{"compound": "P42/nmc-phase Hf0.5Zr0.5O2 with 6.25% Al and 6.25% Y cation substitution, compensated by vacancies on 3.12% of the O sites", "system": "fully relaxed, single Hf14Zr14Al2Y2O62 SQS", "method": "DFT-r2SCAN", "remark": "the same calculation in r2SCAN+rVV10 missed its lab check; the tetragonal cell is distorted, and is tetragonal only on average", "energy relative to the polar orthorhombic Pca2_1 phase [meV per formula unit]": -52.5}
{"compound": "bare Ru(0001) vs. methylated a-SiO2 as a SiOCH model (2.8 nm⁻² Si-CH3, 1.4 nm⁻² OH)", "system": "initial uptake of (2,4-dimethylpentadienyl)(ethylcyclopentadienyl)ruthenium after the inhibitor acetylacetone (enol) (100 Pa; a full layer wherever it stays), under 10 Pa of precursor", "method": "transition-state theory on rev-vdW-DF2//r2SCAN+rVV10 (no better than guessing on published processes)", "remark": "this method missed its lab check on sticking probabilities; first steps on ideal surfaces, not a film's selectivity; one patch of a glass that a learned potential made; the limits are for a further step that takes 1 s or no time; the slab may have a lower form; this approach missed its lab check on selectivity; uptake on Ru(0001) may be too high; uptake on SiOCH may be too low", "lower limit of log10 of the uptake-rate ratio Ru(0001)/SiOCH at 150 °C": -1.1, "upper estimate of log10 of the uptake rate on Ru(0001) relative to SiOCH at 150 °C": 0.3}
{"compound": "bare Pnma-NiSi(010) (shortest cell edge along b)", "system": "surface Ni atom (bonded to 4 Si, and to C and Co of the adsorbate; level with the adsorbate-free surface's top heavy atom) beside intact adsorbed CoCp(CO)2, surface coverage 0.89 nm⁻²", "method": "r2SCAN+rVV10", "remark": "the thin slab distorts; the surface is metastable, as it has a lower form; partly dissociated, with a bond stretched by over 18%; a bond of the surface opens", "minimum Ni–Si bond length [Å]": 2.24, "largest bonded Ni–Si distance [Å]": 2.36, "bond length between surface Ni and adsorbate C [Å]": 1.90, "bond length between surface Ni and adsorbate Co [Å]": 2.44}
{"compound": "bare molybdenum(110)", "system": "bis(ethylcyclopentadienyl)ruthenium adsorbed on a full inhibitor layer of butylphosphonic acid (bound by BuPO3H2 → PC4H10O3* + ½ H2; 5.9 per nm²), less one molecule per cell,, 1.54 nm² supercell, gas pressure 10 Pa", "method": "transition-state theory on r2SCAN+rVV10", "remark": "not checked against measurements; the reference layer relaxed to a lower form; with estimated vibrations", "log10 of the equilibrium fractional coverage by the intact molecule at 250 °C, ignoring reactions": -8.8}
{"compound": "Ru(acac)3 on clean W(110)", "system": "associative (non-dissociative) adsorption at 0.67 nm⁻²", "method": "r2SCAN+rVV10", "remark": "this method missed its lab check; partly dissociated, with a bond stretched by over 18%; at best metastable, as a reacted form is lower in r2SCAN+rVV10", "adsorbate binding energy E_b (more negative = stronger binding) [eV]": -6.57}
{"compound": "Co substituting for Al at the Σ3 (111)[1-10] symmetric tilt grain boundary in CsCl-type NiAl", "system": "1.76 solute atoms per nm²", "method": "DFT-PBEsol", "magnetic moment of the Co solute [Bohr magnetons]": 1.21}
{"compound": "m-HfO2", "system": "N_O–N_O center, charge -1, spin 1/2, on the O site with 4 Hf at a mean 2.20 Å and the O site with 4 Hf at a mean 2.20 Å, about Ci symmetry, nucleus: Hf with 5 O at 2.05 to 2.26 Å and 2 N at 2.11 to 2.25 Å, 2.11 Å from the atom with the most spin, mean of 2 alike", "method": "DFT-HSE06", "remark": "this charge is never the stable one; the isotropic part lacks core polarization", "isotropic component of the ¹⁷⁷Hf hyperfine tensor [MHz]": -24.6, "¹⁷⁷Hf dipolar HFC A_dip (A∥ = A_iso + 2A_dip) [MHz]": 2.71}
{"compound": "AlMe2Cl adsorbed on hydroxylated monoclinic ZrO2(-111), with 4.5 bridging OH per nm²", "system": "associative (non-dissociative) adsorption at 0.75 nm⁻²", "method": "r2SCAN+rVV10", "remark": "not checked against measurements; partly dissociated, with a bond stretched by over 18%; a bond of the surface opens", "adsorption energy referenced to half a gas-phase [AlMe2Cl]2 molecule [eV]": -2.12}